Computed values

DFT-r2SCAN run on InGaZnO4 with an amorphous structure, O atom (bonded to 1 In, 2 Ga and 1 Zn at 1.86 to 2.37 Å), sample 4, generated by quenching, no defect introduced (remark: such values missed their lab check; a learned potential made the glass; the sign means little, as η is near 1) finished: nuclear quadrupole coupling constant C_Q of ¹⁷O = 2.96 MHz, asymmetry parameter η of the electric field gradient tensor = 0.97